When the (001) TiAu2Zn2 surface (Cmcm) (6.5 Å film) is calculated with DFT-PBEsol, the surface energy σ is 1.42 J m-2.
When the (100) MgAg2SiS4 surface (I-42m) (11.0 Å film) is calculated with hybrid DFT (HSE06), the surface energy σ is 0.66 J m-2.
We ran SevenNet-0 (machine-learned potential) on the (110) ZrPd2Ag surface (P4/mmm) (4.8 Å film) and found that its surface energy σ is 1.04 J m-2.
We ran DFT-PBEsol on the (100) In10Sn4Bi surface (I4/m) (11.2 Å film) and found that its surface energy σ is 0.41 J m-2.
We ran PET-OMat-S (machine-learned potential) on the (11-20) surface of TaAlN2 (P3m1) (9.3 Å film) and found that its surface energy σ is 1.45 J m-2.
When the (010) Pt3Pd2Ga surface (C2/m) (8.4 Å film) is calculated with HISS (remark: doubtful: it includes the strain energy of another functional's geometry), the surface energy σ is 1.84 J m-2.
We ran DFT (r2SCAN) on the (001) surface of Ti2WCu4Al (P21/m) (11.3 Å film) and found that its surface energy σ is 2.14 J m-2.
When the (100) surface of SrZnIn2Sn (I4mm) (9.5 Å film) is calculated with HSE12s (remark: doubtful: it includes the strain energy of another functional's geometry), the surface energy σ is 0.53 J m-2.
We ran optB88-vdW on the (101) CaY5Ru4 surface (P4/mmm) (10.0 Å film) (remark: doubtful: it includes the strain energy of another functional's geometry) and found that its surface energy σ is 1.71 J m-2.
We ran DFT-PBEsol on the (100) ordered AgTe0.5S0.5 surface (Cmc21) (8.9 Å film) and found that its surface energy σ is 0.29 J m-2.
When the (001) ordered Zr0.5Ti0.5O2 surface (P21) (15.3 Å film) is calculated with WC (remark: doubtful: it includes the strain energy of another functional's geometry), the surface energy σ is 2.48 J m-2.
When the (110) surface of FeCr2Se4 (C2/m) (10.2 Å film) is calculated with hybrid DFT (HSE06) (remark: doubtful: it includes the strain energy of another functional's geometry), the surface energy σ is 0.30 J m-2.